DFT results

Compound, Space group, Case, Theory, Remark, Result, expt.
ordered MoSe₁.₂₅S₀.₇₅, Cm, "freestanding sheet, number of layers: 2", r2SCAN+rVV10, -, calculated direct band gap 1.557 eV, -
HfTiSi4, F222, "W substituting for Ti, 1 in 6", PBE, -, lattice parameter a 4.925 Å; lattice constant b 8.449 Å; c 8.742 Å; mean distance between the dopant and its 10 nearest neighbours 2.746 Å; change in average atomic volume -0.617 %, -
CaPd₂As₂, I4/mmm, "(100) slab, film 6.4 angstroms in thickness", PBEsol, -, E_surf 0.94 J/m2, -
CuCr₂Se₄, I4₁/amd, -, LDA, -, lattice parameter a 7.136 Å; c 10.10 Å, -
orthorhombic Bi₂Se₃, Pnma, "freestanding sheet, number of layers: 2", optB88-vdW, -, conduction band minimum below the vacuum level 4.43 eV, -
ordered PtGe₀.₂₅Si₀.₇₅, Pmc2₁, -, LAK, -, density of states N(E) averaged over approximately EF ± 0.4 eV 0.230 states/eV per atom, -
Cd₅ZnSSe₅, Pm, -, r2SCAN, -, calculated largest energy gap near the Fermi level 1.003 eV; calculated E_gap (HOMO-LUMO) 1.003 eV, -
KTiPBr2, P-6m2, -, SevenNet-l3i5 (machine-learned potential), -, volume 29.3 Å³/atom, -
monoclinic ZrO₂, -, "(010) slab, film 7.8 angstroms in thickness", PBE, -, conduction band minimum below the vacuum level 1.62 eV, ZrO2 (phase not stated): electron affinity = 2.5 eV
AgCu₂Sn, Cmcm, -, MACE-MPA-0 (machine-learned potential), -, volume 16.1 Å³/atom, -
InBAs₂, P3m1, "neutral interstitial O, 36 atoms/cell", LDA, -, density of states N(E) averaged over approximately EF ± 0.4 eV 0.178 states/eV per atom, -
AgAs2, Pnnm, "(001) surface, 11.3 Å film", PET-OMAD-S (machine-learned potential), -, E_surf 0.65 J/m2, -
BaSrTi₂O₆, R3m, -, RPBE, -, E_form -2.94 eV atom⁻¹, -
ZrPtSi2, Pmn21, "(100) surface, 8.1 Å film", r2SCAN, -, density of states N(E) averaged over approximately EF ± 0.2 eV 0.349 states/eV per atom, -
NbTi3C4, R-3m, "P substituting for C (next to 6 Ti), 1 in 16", PBE, -, density of states N(E) averaged over approximately EF ± 0.4 eV 0.270 states/eV per atom, -
Sc2GaN3, I4/mmm, -, PBEsol, -, volume 10.7 Å³/atom, -
MgHg₂Zn₃S₆, Cm, "neutral interstitial Zn, 24-atom supercell, elemental reference states", PBE, -, energy of formation 1.14 eV, -
Nb₃MoCo₂, Fmm2, "(110) slab, film 6.4 angstroms in thickness", PBEsol, -, mean distance to the closest neighbouring atom 2.469 Å; film thickness measured between the outermost atomic centers 5.122 Å; minimum interatomic distance 2.409 Å, -
TiTaC2, R-3m, "(11-20) surface, 7.7 Å film", WC, doubtful: it includes the strain energy of another functional's geometry, E_surf 3.90 J/m2, -
ordered Sn₀.₅Si₀.₅O₂, P4̄2₁m, "(100) slab, film 6.7 angstroms in thickness", HSE06@PBE, -, calculated band-gap energy 3.75 eV, -
AgCoGaO₃, Pmn2₁, "(100) slab, film 6.0 angstroms in thickness", PBE, -, E_surf 0.45 J/m2, -
Al₄TeSeS₂, P3m1, "Sn at the Al position (site 3 of 4), site fraction 1/16", PBE+D3(BJ), -, lattice parameter a 3.723 Å; c 16.13 Å; mean distance between the dopant and its 4 nearest neighbours 2.759 Å; change in average atomic volume -0.338 %, -
V2O2ClBr, Pmm2, -, PBE+D3(BJ), -, E_form -1.76 eV atom⁻¹, -
C₂Si, P3m1, "(112̄0) slab, film 7.3 angstroms in thickness", Tersoff (force field), -, E_surf 1.24 J/m2, -